Relaxed structures from a DFT study of a Si vacancy near the interface of pseudomorphic Si0.5Ge0.5 on Si(001)

They can include metastable forms and reference structures, such as a clean host or a free molecule. Learned potentials proposed many of the starting structures, and made any amorphous part.

A periodic cell (Ge120Si359), relaxed in HSE06:
479
Lattice="12.174 12.174 0 -12.174 12.174 0 0 0 33.1968" pbc="T T T"
Si -0.585 1.819 0.675
Ge -1.833 5.473 0.668
Ge 1.832 6.67 0.717
Si -6.713 7.967 0.689
Si 5.463 7.97 0.689
Ge -3.061 9.163 0.702
Ge 9.115 9.164 0.703
Ge 0.628 10.312 0.698
Si -7.908 11.571 0.727
Si 4.267 11.576 0.728
Ge -4.269 12.771 0.688
Ge 7.907 12.773 0.692
Si -0.583 13.994 0.674
Si -9.131 15.195 0.733
Si 3.044 15.197 0.734
Si -5.503 16.441 0.671
Si 6.67 16.444 0.672
Ge -1.83 17.645 0.668
Ge 1.832 18.84 0.718
Ge 0.626 22.483 0.702
Ge 0.022 0.02 2.11
Ge -1.183 3.628 2.1
Si 2.41 4.814 2.111
Ge -6.105 6.113 2.055
Ge 6.072 6.113 2.051
Ge -2.393 7.318 2.132
Si 1.225 8.498 2.123
Si -7.283 9.763 2.097
Si 4.891 9.768 2.095
Si -3.701 10.963 2.123
Si 8.477 10.964 2.126
Ge 0.026 12.196 2.109
Si -8.523 13.379 2.111
Si 3.651 13.385 2.114
Ge -4.926 14.627 2.107
Ge 7.246 14.632 2.109
Ge -1.175 15.802 2.101
Si 2.413 16.988 2.116
Ge -2.386 19.493 2.13
Si 1.226 20.667 2.125
Si 0.622 4.257 3.518
Ge 4.227 5.476 3.497
Ge -4.281 6.731 3.532
Si -0.541 7.881 3.517
Ge -9.119 9.145 3.509
Ge 3.053 9.157 3.506
Si -5.495 10.36 3.51
Si 6.679 10.37 3.509
Ge -1.86 11.558 3.499
Ge 10.314 11.557 3.509
Si -10.312 12.786 3.512
Si 1.861 12.796 3.515
Si -6.731 13.96 3.515
Si 5.441 13.972 3.519
Ge -3.047 15.215 3.52
Ge 9.122 15.217 3.527
Si 0.627 16.433 3.526
Ge 4.227 17.65 3.506
Ge -4.276 18.908 3.525
Si -0.537 20.053 3.523
Ge 1.217 2.424 4.939
Si 0.018 6.065 4.881
Si 3.643 7.311 4.893
Si -4.894 8.565 4.902
Si 7.285 8.571 4.89
Ge -1.191 9.705 4.899
Si -9.712 11 4.9
Si 2.461 11.014 4.903
Si -6.094 12.167 4.897
Si 6.08 12.181 4.895
Ge -7.314 15.789 4.936
Si 0.028 18.24 4.893
Si 3.645 19.479 4.909
Ge -1.181 21.877 4.908
Ge -3.687 4.873 4.972
Ge -2.447 13.383 4.988
Ge 9.717 13.383 4.996
Ge 1.221 14.604 4.953
Ge 4.857 15.794 4.953
Ge -3.676 17.049 4.96
Ge -1.785 5.48 6.346
Ge 1.837 6.666 6.301
Ge -6.702 7.901 6.302
Ge 5.472 7.91 6.278
Ge -3.055 9.091 6.328
Ge 0.629 10.438 6.324
Si -7.911 11.586 6.266
Si 4.264 11.615 6.266
Si -4.319 12.78 6.319
Si 7.841 12.79 6.336
Si -5.487 16.387 6.342
Ge -1.779 17.65 6.348
Ge 1.844 18.839 6.326
Ge -3.055 21.27 6.322
Ge 0.644 22.598 6.34
Si -0.603 1.81 6.376
Si 3.032 3.051 6.354
Si -0.604 13.992 6.384
Si 3.032 15.235 6.379
Si 6.679 16.389 6.369
Si -1.19 3.623 7.715
Si 2.46 4.851 7.725
Ge 1.183 8.538 7.712
Ge -7.325 9.779 7.707
Ge 4.856 9.797 7.676
Ge -3.62 10.988 7.734
Ge 8.546 10.989 7.734
Ge -8.527 13.375 7.723
Si -4.904 14.578 7.695
Si 7.255 14.583 7.731
Si -1.189 15.801 7.734
Ge -6.093 18.225 7.73
Si -2.451 19.456 7.75
Si 0.004 0.04 7.795
Si -2.455 7.279 7.763
Si -0.001 12.219 7.798
Ge 3.655 13.392 7.755
Si 2.459 17.028 7.765
Ge 6.081 18.223 7.77
Ge 1.203 20.706 7.751
Ge 0.625 4.24 9.134
Si 4.243 5.444 9.121
Si -4.247 6.694 9.138
Ge 3.019 9.191 9.125
Si -6.685 14.01 9.098
Ge -3.058 15.183 9.082
Ge 9.129 15.188 9.082
Si -4.254 18.867 9.101
Ge -0.645 7.911 9.183
Ge -9.14 9.167 9.2
Ge -5.475 10.37 9.159
Ge 6.69 10.364 9.156
Si 10.378 11.549 9.156
Si -1.795 11.551 9.166
Si -10.353 12.801 9.162
Si 1.815 12.8 9.171
Si 5.481 14.03 9.166
Ge 0.619 16.414 9.173
Si 4.242 17.616 9.173
Ge -0.654 20.08 9.188
Ge -3.642 4.869 10.529
Si 0.048 6.072 10.543
Ge 3.645 7.306 10.494
Si 2.403 11.001 10.538
Si -7.329 15.782 10.458
Ge -3.676 17.053 10.504
Si 1.272 2.437 10.557
Ge -4.86 8.5 10.575
Ge 7.302 8.474 10.555
Si -1.25 9.751 10.575
Si -9.776 11.019 10.557
Ge -6.072 12.243 10.577
Ge 6.109 12.224 10.6
Ge -2.451 13.362 10.576
Ge 9.749 13.366 10.565
Si 1.264 14.591 10.586
Si 4.837 15.81 10.554
Si 0.015 18.253 10.576
Ge 3.651 19.443 10.599
Si -1.276 21.92 10.568
Si 3.083 3.082 11.909
Si 1.862 6.632 11.914
Si 5.452 7.842 11.928
Ge -5.553 16.403 11.914
Ge 0.571 22.541 11.945
Ge -0.544 1.825 11.975
Ge -1.773 5.505 11.95
Si -6.688 7.899 11.983
Si -3.054 9.199 11.973
Si 9.094 9.167 11.967
Ge 0.613 10.339 11.96
Ge -7.962 11.648 11.976
Ge 4.214 11.566 11.976
Si -4.27 12.822 12.035
Si 7.947 12.795 12.022
Ge -0.568 13.97 11.988
Si 3.056 15.207 11.974
Ge 6.679 16.401 11.965
Ge -1.835 17.658 11.956
Si 1.806 18.802 11.979
Si 2.828 4.986 13.276
Ge 1.271 8.432 13.348
Ge -7.32 9.748 13.347
Ge 1.146 20.637 13.346
Ge -1.042 3.72 13.419
Ge 5.589 5.92 13.356
Ge -2.467 7.355 13.371
Ge 4.883 9.655 13.35
Si -3.633 11.004 13.365
Si 8.554 10.972 13.365
Si 0 12.133 13.398
Si 12.162 12.165 13.395
Si 3.675 13.414 13.364
Si -8.526 13.511 13.362
Si -4.89 14.65 13.389
Si 7.4 14.62 13.385
Ge -1.23 15.821 13.42
Si 2.432 17.01 13.371
Ge 6.061 18.262 13.42
Ge -2.66 19.452 13.374
Si 0.923 4.377 14.725
Ge -10.34 12.823 14.745
Si -2.972 3.115 14.769
Si -4.268 6.709 14.794
Ge -0.602 7.942 14.806
Ge 3.178 8.749 14.842
Ge 6.726 10.352 14.772
Ge -5.494 10.49 14.779
Si -1.82 11.559 14.762
Si 10.355 11.559 14.758
Ge 1.88 12.68 14.757
Ge 5.526 14.01 14.776
Ge -6.797 14.321 14.828
Si -3.103 15.249 14.784
Si 0.643 16.403 14.765
Si 4.213 17.626 14.797
Si -4.56 18.741 14.76
Ge -0.74 20.069 14.798
Ge 3.015 21.249 14.793
Ge 1.269 2.521 16.189
Si -3.636 4.895 16.159
Ge 0.083 6.069 16.191
Ge 7.27 8.449 16.194
Ge -4.88 8.565 16.185
Si -1.22 9.784 16.185
Ge 2.51 10.764 16.191
Ge -9.741 10.969 16.196
Si 6.094 12.165 16.192
Si -6.154 12.356 16.189
Ge -2.461 13.4 16.157
Ge 9.743 13.412 16.154
Ge 1.244 14.571 16.188
Si 4.877 15.844 16.174
Si -3.729 17.044 16.165
Ge -0.006 18.212 16.19
Si 3.644 19.427 16.193
Si -1.25 21.944 16.183
Si 3.833 6.775 16.287
Si -7.458 16.327 16.275
Si -1.815 5.461 17.541
Si 6.709 16.45 17.525
Si -1.889 17.631 17.543
Si -0.595 1.863 17.558
Si 3.082 3.12 17.622
Si 1.897 6.654 17.628
Si 5.457 7.84 17.625
Si -6.726 7.909 17.559
Si -3.018 9.155 17.564
Si 0.602 10.325 17.567
Si 4.301 11.535 17.572
Si -7.895 11.607 17.572
Si -4.305 12.805 17.564
Si 7.899 12.779 17.556
Si -0.619 13.995 17.571
Si 3.088 15.216 17.566
Si -5.512 16.486 17.596
Si 1.835 18.867 17.576
Si -3.04 21.291 17.557
Si 0.57 22.527 17.56
Si -0.002 0.021 18.91
Si -1.23 3.656 18.934
Si -6.079 6.089 18.908
Si -2.411 7.304 18.897
Si 1.24 8.513 18.929
Si 4.865 9.71 18.938
Si -7.304 9.753 18.91
Si 8.513 10.948 18.91
Si -3.666 10.972 18.914
Si 0.005 12.168 18.917
Si -8.503 13.423 18.935
Si 3.663 13.374 18.915
Si -4.897 14.627 18.925
Si 7.297 14.617 18.901
Si -1.245 15.823 18.915
Si 2.443 17.035 18.924
Si -2.425 19.472 18.92
Si 1.213 20.704 18.915
Si 2.408 4.858 19.032
Si -6.04 18.269 19.021
Si 0.571 4.251 20.338
Si 4.271 5.478 20.334
Si -4.247 6.699 20.261
Si -0.596 7.897 20.278
Si -9.133 9.149 20.271
Si 3.041 9.139 20.305
Si -5.478 10.344 20.279
Si 6.702 10.33 20.285
Si -1.831 11.57 20.273
Si 10.343 11.572 20.267
Si -10.349 12.801 20.273
Si 1.828 12.784 20.275
Si -6.692 14.007 20.31
Si 5.482 13.998 20.275
Si -3.06 15.222 20.286
Si 9.116 15.215 20.28
Si 0.598 16.435 20.266
Si 4.27 17.652 20.277
Si -4.217 18.884 20.338
Si -0.602 20.081 20.28
Si -3.656 4.874 21.634
Si -4.862 8.518 21.633
Si -1.217 9.736 21.626
Si -9.739 10.971 21.634
Si -6.083 12.169 21.646
Si 6.089 12.168 21.634
Si -2.44 13.392 21.639
Si 9.729 13.389 21.638
Si 1.211 14.611 21.63
Si 4.87 15.824 21.637
Si 0.007 18.258 21.64
Si 3.657 19.487 21.626
Si -1.216 21.918 21.629
Si 1.205 2.423 21.665
Si -0.013 6.091 21.671
Si 3.653 7.313 21.667
Si 7.32 8.533 21.672
Si 2.431 10.967 21.651
Si -7.3 15.825 21.679
Si -3.635 17.04 21.668
Si -0.623 1.816 23.012
Si 3.036 3.04 23.017
Si -1.841 5.48 23.014
Si 1.823 6.699 23.017
Si -6.692 7.913 22.991
Si 5.484 7.919 23.017
Si -3.039 9.128 22.996
Si 0.601 10.351 22.998
Si -7.914 11.568 23
Si 4.263 11.571 23.001
Si -4.258 12.778 23.005
Si 7.91 12.778 23.001
Si -0.611 14.002 22.996
Si 3.039 15.22 22.991
Si -5.468 16.436 23.023
Si 6.695 16.437 22.997
Si -1.809 17.649 23.016
Si 1.834 18.873 22.992
Si -3.028 21.317 23.016
Si 0.608 22.528 22.993
Si -1.223 3.651 24.365
Si 2.432 4.87 24.371
Si -6.089 6.088 24.356
Si 6.091 6.09 24.374
Si -2.442 7.307 24.368
Si 1.211 8.529 24.365
Si -7.303 9.738 24.353
Si 4.87 9.747 24.366
Si -3.649 10.952 24.36
Si 8.525 10.963 24.371
Si -0.006 12.176 24.358
Si 12.167 12.168 24.367
Si -8.523 13.389 24.367
Si 3.651 13.398 24.355
Si -4.862 14.604 24.369
Si 7.304 14.609 24.356
Si -1.208 15.823 24.369
Si 2.437 17.046 24.354
Si -2.426 19.48 24.366
Si 1.218 20.699 24.351
Si 0.603 4.264 25.724
Si 4.261 5.477 25.725
Si -4.266 6.696 25.723
Si -0.614 7.917 25.725
Si -9.13 9.131 25.711
Si 3.041 9.136 25.719
Si -5.479 10.345 25.715
Si 6.696 10.349 25.724
Si -1.828 11.566 25.723
Si 10.346 11.566 25.733
Si -10.351 12.784 25.721
Si 1.825 12.787 25.713
Si -6.694 13.998 25.722
Si 5.477 14.003 25.714
Si -3.037 15.214 25.726
Si 9.127 15.215 25.723
Si 0.616 16.438 25.722
Si 4.261 17.651 25.716
Si -4.253 18.871 25.726
Si -0.603 20.091 25.723
Si 1.217 2.439 27.08
Si -3.655 4.867 27.081
Si -0.004 6.091 27.084
Si 3.647 7.306 27.076
Si -4.875 8.521 27.08
Si 7.305 8.522 27.082
Si -1.221 9.742 27.085
Si -9.739 10.956 27.072
Si 2.434 10.963 27.073
Si -6.087 12.17 27.076
Si 6.085 12.178 27.076
Si -2.433 13.389 27.087
Si 9.739 13.394 27.089
Si 1.223 14.612 27.078
Si -7.302 15.823 27.081
Si 4.872 15.826 27.076
Si -3.649 17.04 27.083
Si 0.003 18.264 27.082
Si 3.648 19.478 27.071
Si -1.218 21.913 27.087
Si -0.605 1.829 28.443
Si 3.045 3.046 28.438
Si -1.83 5.478 28.442
Si 1.825 6.701 28.441
Si -6.703 7.907 28.431
Si 5.475 7.907 28.432
Si -3.051 9.133 28.441
Si 9.126 9.131 28.445
Si 0.612 10.355 28.434
Si -7.915 11.565 28.433
Si 4.259 11.568 28.434
Si -4.266 12.781 28.439
Si 7.907 12.784 28.44
Si -0.602 14.001 28.439
Si 3.048 15.22 28.437
Si -5.476 16.429 28.442
Si 6.695 16.43 28.442
Si -1.824 17.651 28.441
Si 1.828 18.874 28.44
Si 0.613 22.527 28.436
Si -1.214 3.653 29.802
Si 2.439 4.875 29.798
Si 6.079 6.081 29.796
Si -2.446 7.304 29.797
Si 1.218 8.533 29.796
Si -7.309 9.733 29.784
Si 4.868 9.735 29.783
Si -3.657 10.961 29.802
Si 8.518 10.962 29.801
Si -12.161 12.178 29.799
Si 0.014 12.179 29.799
Si -8.525 13.391 29.794
Si 3.652 13.393 29.796
Si -4.875 14.601 29.805
Si 7.298 14.603 29.805
Si -1.212 15.824 29.8
Si 2.441 17.048 29.796
Si 6.078 18.256 29.794
Si -2.444 19.475 29.799
Si 1.219 20.705 29.796
Si -0.614 7.919 31.142
Si -5.493 10.348 31.149
Si 6.683 10.349 31.15
Si -1.818 11.574 31.145
Si 10.356 11.574 31.146
Si -0.613 20.092 31.143
Si 0.62 4.255 31.156
Si 4.26 5.48 31.169
Si -4.278 6.696 31.155
Si -9.125 9.133 31.156
Si 3.05 9.134 31.154
Si -10.337 12.78 31.169
Si 1.839 12.781 31.169
Si -6.711 14.001 31.164
Si 5.465 14.003 31.166
Si -3.042 15.21 31.154
Si 9.13 15.212 31.155
Si 0.622 16.427 31.153
Si 4.26 17.654 31.169
Si -4.276 18.868 31.157
Si 1.237 2.435 32.53
Si -3.691 4.856 32.5
Si 0.005 6.092 32.483
Si 3.669 7.32 32.519
Si -4.9 8.523 32.508
Si 7.277 8.523 32.509
Si -1.22 9.747 32.493
Si -9.701 10.957 32.527
Si 2.476 10.958 32.525
Si -6.122 12.163 32.509
Si 6.055 12.165 32.512
Si -2.406 13.395 32.515
Si 9.767 13.396 32.515
Si 1.239 14.609 32.529
Si -7.33 15.821 32.535
Si 4.845 15.822 32.537
Si -3.689 17.027 32.501
Si 0.007 18.263 32.481
Si 3.667 19.492 32.52
Si -1.219 21.92 32.493

A periodic cell (Ge120Si359, charge -1, net moment 1 μB), relaxed in HSE06:
479
Lattice="12.174 12.174 0 -12.174 12.174 0 0 0 33.1968" pbc="T T T"
Si -0.585 1.819 0.676
Ge -1.833 5.473 0.669
Ge 1.832 6.67 0.718
Si -6.712 7.968 0.69
Si 5.462 7.969 0.69
Ge -3.061 9.163 0.704
Ge 9.114 9.163 0.703
Ge 0.627 10.311 0.701
Si -7.908 11.573 0.728
Si 4.267 11.575 0.728
Ge -4.268 12.771 0.691
Ge 7.906 12.772 0.693
Si -0.583 13.993 0.676
Si -9.131 15.195 0.734
Si 3.044 15.196 0.734
Si -5.503 16.44 0.673
Si 6.67 16.443 0.673
Ge -1.83 17.644 0.669
Ge 1.833 18.842 0.719
Ge 0.626 22.484 0.702
Ge 0.023 0.021 2.112
Ge -1.181 3.629 2.101
Si 2.411 4.815 2.113
Ge -6.104 6.113 2.055
Ge 6.072 6.112 2.053
Ge -2.392 7.319 2.134
Si 1.226 8.498 2.127
Si -7.283 9.765 2.097
Si 4.891 9.767 2.098
Si -3.699 10.963 2.128
Si 8.476 10.963 2.127
Ge 0.025 12.196 2.113
Si -8.522 13.381 2.113
Si 3.651 13.382 2.114
Ge -4.926 14.627 2.111
Ge 7.245 14.63 2.11
Ge -1.176 15.802 2.103
Si 2.413 16.988 2.116
Ge -2.388 19.491 2.131
Si 1.227 20.669 2.126
Si 0.623 4.258 3.521
Ge 4.227 5.476 3.501
Ge -4.282 6.732 3.533
Si -0.54 7.881 3.521
Ge -9.119 9.149 3.511
Ge 3.054 9.155 3.511
Si -5.497 10.364 3.512
Si 6.679 10.367 3.512
Ge -1.859 11.558 3.509
Ge 10.315 11.557 3.509
Si -10.312 12.789 3.515
Si 1.863 12.792 3.518
Si -6.732 13.963 3.52
Si 5.441 13.967 3.521
Ge -3.047 15.216 3.525
Ge 9.122 15.218 3.526
Si 0.628 16.432 3.526
Ge 4.227 17.649 3.507
Ge -4.277 18.906 3.528
Si -0.536 20.051 3.521
Ge 1.219 2.427 4.943
Si 0.02 6.066 4.887
Si 3.643 7.309 4.9
Si -4.896 8.568 4.901
Si 7.283 8.568 4.895
Ge -1.186 9.703 4.909
Si -9.709 11.005 4.905
Si 2.462 11.011 4.909
Si -6.094 12.171 4.902
Si 6.077 12.175 4.9
Ge -7.314 15.791 4.943
Si 0.029 18.24 4.892
Si 3.645 19.481 4.908
Ge -1.181 21.874 4.906
Ge -3.687 4.873 4.971
Ge -2.45 13.385 4.996
Ge 9.717 13.384 4.994
Ge 1.222 14.602 4.952
Ge 4.857 15.792 4.952
Ge -3.677 17.049 4.967
Ge -1.786 5.48 6.348
Ge 1.838 6.664 6.31
Ge -6.703 7.905 6.301
Ge 5.472 7.905 6.288
Ge -3.059 9.094 6.327
Ge 0.637 10.429 6.339
Si -7.91 11.597 6.276
Si 4.264 11.603 6.277
Si -4.325 12.788 6.332
Si 7.841 12.79 6.334
Ge -1.776 17.651 6.349
Ge 1.844 18.839 6.325
Ge -3.054 21.268 6.322
Ge 0.643 22.596 6.337
Si -0.604 1.812 6.375
Si 3.032 3.056 6.363
Si -0.6 13.99 6.386
Si 3.034 15.231 6.379
Si -5.488 16.392 6.353
Si 6.679 16.389 6.368
Si -1.191 3.623 7.718
Si 2.461 4.852 7.74
Ge 1.194 8.53 7.734
Ge -7.323 9.784 7.71
Ge 4.851 9.784 7.695
Ge -3.621 10.991 7.737
Ge 8.546 10.989 7.729
Ge -8.521 13.387 7.74
Si -4.91 14.586 7.713
Si 7.253 14.582 7.73
Si -1.185 15.799 7.733
Ge -6.093 18.225 7.748
Si 0.003 0.038 7.787
Si -2.461 7.282 7.759
Si 0.001 12.217 7.802
Ge 3.654 13.387 7.756
Si 2.461 17.025 7.761
Ge 6.079 18.224 7.766
Si -2.449 19.456 7.751
Ge 1.205 20.707 7.75
Ge 0.619 4.239 9.142
Si 4.242 5.443 9.143
Si -4.252 6.695 9.134
Si 10.379 11.549 9.148
Si -6.691 14.042 9.134
Ge -3.051 15.192 9.085
Ge 9.126 15.187 9.082
Si -4.245 18.868 9.109
Ge -0.656 7.907 9.181
Ge -9.138 9.169 9.2
Ge 3.033 9.154 9.167
Ge -5.476 10.378 9.164
Ge 6.697 10.358 9.158
Si -1.795 11.552 9.17
Si -10.361 12.8 9.158
Si 1.817 12.791 9.175
Si 5.48 14.027 9.167
Ge 0.625 16.411 9.17
Si 4.242 17.616 9.169
Ge -0.65 20.079 9.188
Ge -3.652 4.871 10.526
Si 0.038 6.075 10.546
Si 2.404 10.99 10.542
Si -7.335 15.81 10.517
Ge -3.675 17.052 10.515
Si 1.266 2.428 10.558
Ge 3.662 7.273 10.563
Ge -4.859 8.504 10.574
Ge 7.306 8.476 10.563
Si -1.251 9.75 10.575
Si -9.772 11.024 10.555
Ge 6.104 12.216 10.598
Ge -6.07 12.254 10.583
Ge -2.451 13.367 10.575
Ge 9.74 13.359 10.561
Si 1.264 14.586 10.585
Si 4.832 15.808 10.551
Si 0.027 18.251 10.573
Ge 3.658 19.444 10.595
Si -1.267 21.927 10.563
Si 3.038 3.101 11.933
Ge -1.789 5.499 11.948
Si 1.839 6.588 11.94
Ge -1.819 17.665 11.949
Ge 0.58 22.546 11.944
Ge -0.56 1.822 11.972
Si 5.509 7.796 11.972
Si -6.684 7.903 11.982
Si -3.054 9.201 11.974
Si 9.113 9.172 11.961
Ge 0.612 10.33 11.963
Ge 4.215 11.553 11.98
Ge -7.962 11.657 11.978
Si -4.268 12.834 12.04
Si 7.939 12.789 12.02
Ge -0.568 13.97 11.989
Si 3.054 15.203 11.974
Ge 6.67 16.399 11.963
Ge -5.544 16.47 11.957
Si 1.816 18.804 11.977
Ge 1.266 8.416 13.342
Ge 4.898 9.636 13.341
Ge -7.303 9.759 13.343
Ge 1.188 20.65 13.344
Ge -1.139 3.688 13.422
Si 2.676 4.932 13.362
Ge -2.471 7.353 13.369
Si -3.629 11.011 13.363
Si 8.555 10.97 13.364
Si -0.004 12.128 13.395
Si 12.16 12.167 13.394
Si 3.66 13.402 13.361
Si -8.536 13.521 13.357
Si 7.358 14.605 13.383
Si -4.887 14.672 13.381
Ge -1.226 15.825 13.418
Si 2.435 17.009 13.369
Ge 6.059 18.263 13.418
Ge -2.571 19.484 13.377
Ge 5.679 5.955 13.509
Si 0.79 4.331 14.706
Ge -10.343 12.827 14.745
Si -4.438 18.78 14.731
Si -3.037 3.095 14.771
Si -4.272 6.711 14.793
Ge -0.606 7.938 14.807
Ge 3.185 8.727 14.823
Ge 6.729 10.346 14.774
Ge -5.486 10.502 14.778
Si -1.82 11.56 14.762
Si 10.355 11.558 14.757
Ge 1.872 12.669 14.757
Ge 5.499 13.998 14.778
Ge -6.802 14.342 14.812
Si -3.1 15.257 14.784
Si 0.646 16.403 14.764
Si 4.213 17.626 14.797
Ge -0.679 20.09 14.796
Ge 3.044 21.259 14.793
Ge 1.242 2.519 16.188
Si -3.652 4.893 16.161
Ge 0.059 6.054 16.188
Si 3.843 6.739 16.247
Ge 7.303 8.446 16.188
Ge -4.88 8.571 16.181
Si -1.222 9.781 16.182
Ge 2.513 10.744 16.177
Ge -9.736 10.973 16.194
Si 6.09 12.158 16.191
Si -6.155 12.374 16.177
Ge -2.459 13.405 16.152
Ge 9.73 13.407 16.155
Ge 1.244 14.567 16.184
Si 4.871 15.841 16.173
Si -7.471 16.364 16.233
Si -3.7 17.065 16.159
Ge 0.008 18.217 16.189
Si 3.65 19.43 16.193
Si -1.237 21.95 16.184
Si -1.831 5.462 17.544
Si 6.699 16.45 17.528
Si -1.873 17.629 17.547
Si -0.606 1.854 17.562
Si 3.08 3.132 17.593
Si 1.9 6.643 17.599
Si 5.463 7.827 17.591
Si -6.723 7.913 17.559
Si -3.02 9.158 17.563
Si 0.604 10.32 17.56
Si 4.296 11.526 17.566
Si -7.891 11.616 17.566
Si -4.307 12.812 17.556
Si 7.893 12.774 17.558
Si -0.618 13.994 17.569
Si 3.084 15.212 17.566
Si -5.513 16.502 17.561
Si 1.843 18.867 17.578
Si -3.029 21.299 17.56
Si 0.578 22.533 17.563
Si -0.005 0.02 18.916
Si -1.237 3.655 18.933
Si -6.083 6.091 18.91
Si -2.421 7.305 18.898
Si 1.24 8.499 18.91
Si 4.87 9.694 18.918
Si -7.304 9.76 18.905
Si 8.517 10.949 18.914
Si -3.669 10.977 18.907
Si 0.007 12.164 18.91
Si -8.508 13.437 18.917
Si 3.663 13.367 18.909
Si -4.899 14.645 18.903
Si 7.294 14.616 18.901
Si -1.235 15.823 18.917
Si 2.446 17.034 18.925
Si -2.418 19.473 18.918
Si 1.216 20.705 18.915
Si 2.405 4.858 19.017
Si -6.039 18.269 19.005
Si 0.571 4.252 20.329
Si 4.271 5.478 20.319
Si -4.252 6.701 20.264
Si -0.596 7.895 20.269
Si 3.042 9.13 20.287
Si -9.131 9.152 20.268
Si -5.478 10.347 20.276
Si 6.699 10.323 20.276
Si -1.831 11.57 20.266
Si 10.342 11.572 20.273
Si -10.346 12.807 20.267
Si 1.829 12.78 20.271
Si -6.693 14.017 20.292
Si 5.48 13.994 20.272
Si -3.062 15.225 20.274
Si 9.112 15.215 20.28
Si 0.603 16.433 20.269
Si 4.27 17.652 20.279
Si -4.217 18.884 20.328
Si -0.599 20.082 20.28
Si -3.658 4.874 21.635
Si -4.865 8.521 21.632
Si -1.217 9.734 21.618
Si -9.739 10.976 21.629
Si 2.433 10.959 21.639
Si -6.085 12.177 21.635
Si 6.088 12.162 21.627
Si -2.442 13.395 21.629
Si 9.729 13.39 21.641
Si 1.214 14.608 21.629
Si 4.87 15.822 21.636
Si 0.009 18.258 21.64
Si 3.656 19.489 21.625
Si -1.216 21.917 21.631
Si 1.205 2.426 21.66
Si -0.014 6.09 21.665
Si 3.654 7.31 21.657
Si 7.32 8.53 21.667
Si -7.3 15.828 21.669
Si -3.635 17.041 21.661
Si -0.621 1.818 23.01
Si 3.038 3.043 23.01
Si -1.84 5.48 23.011
Si 1.823 6.699 23.01
Si -6.693 7.915 22.991
Si 5.483 7.917 23.011
Si -3.039 9.128 22.991
Si 0.602 10.349 22.99
Si -7.913 11.572 22.994
Si 4.262 11.567 22.994
Si -4.259 12.78 22.997
Si 7.907 12.775 22.998
Si -0.613 14.002 22.991
Si 3.04 15.218 22.991
Si -5.468 16.437 23.015
Si 6.694 16.435 22.997
Si -1.81 17.649 23.012
Si 1.835 18.874 22.992
Si -3.03 21.314 23.014
Si 0.609 22.53 22.991
Si -7.304 9.742 24.349
Si -1.223 3.652 24.363
Si 2.432 4.871 24.366
Si -6.09 6.089 24.355
Si 6.09 6.089 24.369
Si -2.442 7.308 24.364
Si 1.211 8.527 24.36
Si 4.87 9.744 24.361
Si -3.65 10.954 24.353
Si 8.525 10.961 24.369
Si -0.006 12.175 24.352
Si 12.168 12.17 24.365
Si -8.523 13.391 24.362
Si 3.651 13.394 24.351
Si -4.863 14.605 24.363
Si 7.304 14.607 24.354
Si -1.208 15.822 24.365
Si 2.438 17.046 24.353
Si -2.427 19.479 24.364
Si 1.218 20.701 24.35
Si 0.604 4.265 25.722
Si 4.261 5.477 25.722
Si -4.266 6.696 25.721
Si -0.613 7.917 25.722
Si -9.13 9.133 25.71
Si 3.041 9.135 25.715
Si -5.479 10.346 25.712
Si 6.695 10.348 25.721
Si -1.828 11.566 25.718
Si 10.346 11.566 25.731
Si -10.35 12.785 25.718
Si 1.824 12.786 25.709
Si -6.694 13.999 25.718
Si 5.477 14.001 25.713
Si -3.037 15.214 25.723
Si 9.127 15.214 25.721
Si 0.616 16.438 25.72
Si 4.261 17.651 25.715
Si -4.255 18.87 25.724
Si -0.603 20.091 25.721
Si 1.217 2.439 27.078
Si -3.655 4.867 27.079
Si -0.004 6.091 27.082
Si 3.647 7.306 27.073
Si -4.875 8.522 27.077
Si 7.304 8.521 27.08
Si -1.221 9.742 27.081
Si -9.739 10.958 27.071
Si 2.434 10.962 27.07
Si -6.087 12.171 27.073
Si 6.085 12.176 27.075
Si -2.432 13.389 27.083
Si 9.739 13.394 27.087
Si 1.222 14.612 27.076
Si -7.301 15.824 27.079
Si 4.872 15.825 27.075
Si -3.649 17.039 27.081
Si 0.003 18.264 27.08
Si 3.648 19.479 27.069
Si -1.219 21.913 27.085
Si -0.604 1.83 28.441
Si 3.045 3.047 28.437
Si -1.83 5.478 28.44
Si 1.825 6.702 28.44
Si -6.702 7.907 28.43
Si 5.474 7.907 28.431
Si -3.051 9.133 28.439
Si 9.126 9.131 28.444
Si 0.611 10.355 28.432
Si -7.915 11.565 28.432
Si 4.258 11.568 28.432
Si -4.265 12.781 28.436
Si 7.907 12.783 28.439
Si -0.602 14.001 28.437
Si 3.048 15.219 28.436
Si -5.477 16.429 28.441
Si 6.695 16.43 28.44
Si -1.824 17.651 28.44
Si 1.828 18.875 28.439
Si 0.613 22.527 28.434
Si -1.214 3.653 29.801
Si 2.44 4.875 29.797
Si 6.079 6.081 29.795
Si -2.446 7.303 29.796
Si 1.218 8.533 29.794
Si -7.308 9.734 29.784
Si 4.867 9.735 29.782
Si -3.657 10.961 29.8
Si 8.518 10.961 29.801
Si -12.161 12.178 29.798
Si 0.013 12.178 29.798
Si -8.524 13.391 29.793
Si 3.652 13.392 29.795
Si -4.875 14.601 29.803
Si 7.298 14.603 29.805
Si -1.212 15.824 29.799
Si 2.441 17.048 29.795
Si 6.078 18.256 29.793
Si -2.444 19.475 29.798
Si 1.219 20.705 29.795
Si -0.615 7.92 31.142
Si -5.492 10.348 31.149
Si 6.682 10.348 31.149
Si -1.818 11.574 31.146
Si 10.356 11.574 31.146
Si -0.613 20.092 31.143
Si 0.621 4.256 31.155
Si 4.26 5.48 31.169
Si -4.278 6.696 31.155
Si -9.125 9.134 31.155
Si 3.05 9.134 31.154
Si -10.336 12.78 31.169
Si 1.839 12.78 31.169
Si -6.71 14.001 31.164
Si 5.465 14.002 31.165
Si -3.042 15.209 31.154
Si 9.13 15.211 31.155
Si 0.622 16.427 31.153
Si 4.26 17.653 31.168
Si -4.276 18.868 31.157
Si 1.237 2.435 32.53
Si -3.691 4.855 32.501
Si 0.005 6.093 32.483
Si 3.668 7.32 32.519
Si -4.899 8.523 32.509
Si 7.276 8.523 32.509
Si -1.22 9.747 32.494
Si -9.7 10.958 32.526
Si 2.475 10.958 32.526
Si -6.121 12.164 32.511
Si 6.054 12.164 32.511
Si -2.406 13.395 32.516
Si 9.767 13.395 32.516
Si 1.239 14.609 32.53
Si -7.33 15.821 32.536
Si 4.844 15.822 32.536
Si -3.69 17.026 32.501
Si 0.007 18.264 32.482
Si 3.668 19.492 32.519
Si -1.219 21.92 32.494
